DFT results

gaseous W(CF3)Cl5, name: pentachloro(trifluoromethyl)tungsten; ωB97X-D3(BJ); largest Cl–W–Cl bond angle: 172 deg
F adatom on the Ru(0001) surface with an initial Zn areal density of 13.8 nm⁻², supercell area of 1.02 nm²; rev-vdW-DF2 (remark: the surface itself rearranges); d(F_ads–Zn_surf), shortest: 1.97 Å
hydrogen interstitial in melt-quenched amorphous InGaZnO4 (3 K/ps), model 8 (168 atoms/cell); HSE06 (relaxed in HSE06) (remark: a learned potential made the glass; not checked against measurements; the RPA puts such levels lower in energy); depth of the (+1/-1) level below the conduction band edge with each charge state at its most stable site and only the hydride counted at -1: -0.77 eV; +1/-1 transition level depth below the conduction band edge, from the global-minimum site of each charge state: -0.74 eV
reaction AlH3(N(CH3)3)* → AlH3* + N(CH3)3* on Al/Ni-terminated NiAl(110) precovered with 3.7 (Cp) per nm², supercell area of 1.64 nm²; harmonic transition-state theory on RPBE//rev-vdW-DF2 (remark: only an estimate, as no saddle converged; may be too fast, as any rise to the separated fragments isn't counted; the reactant is unbound in this method, so this means little); log10 of the forward rate coefficient in s⁻¹ at 200 °C: 13.0; log10 of the forward rate coefficient in s⁻¹ at 300 °C: 13.1; log10 of the forward rate coefficient in s⁻¹ at 400 °C: 13.1
aqueous-phase scission of the Si-C linkage by OH⁻ in the SiF3-CH3 cluster representing an organosilicate low-κ dielectric, 1 M etchant, 4 more waters treated explicitly, associative channel; DLPNO-CCSD(T)/CBS//B3LYP-D4 plus ωB97M-V/SMD solvation (remark: this method missed its lab check; the change with temperature is unreliable); log10 of the pseudo-first-order Eyring rate constant per bond in s⁻¹ at 80 °C and 1 mol/L etchant: -8.7
the gas-phase reaction [ZrPh4]2 → 2 ZrPh4; ωB97M(2)//PBE0-D3(BJ) (remark: not checked against measurements); dissociation enthalpy at 298 K: 117.3 kJ/mol
Si [Fd-3m], interstitial C at the Frank partial of interstitial type, Burgers vector 1/3⟨111⟩, line along ⟨110⟩, fault plane (111), core structure: 5/7 ring, with every atom fourfold, one defect per 15.4 Å of line; HSE06 on r2SCAN geometries (remark: the same calculation in r2SCAN missed its lab check); binding energy to the dislocation (positive = attractive) at a Fermi level 0.19 eV above the VBM: 2.56 eV; binding energy to the dislocation (positive = attractive) at a Fermi level 0.8 eV above the VBM: 2.70 eV
baddeleyite (ZrO2), diffusion of interstitial Ru, path: the lowest for long-range travel within one plane, charge +1; DFT-r2SCAN (remark: not checked against measurements); migration energy ΔEm: 2.92 eV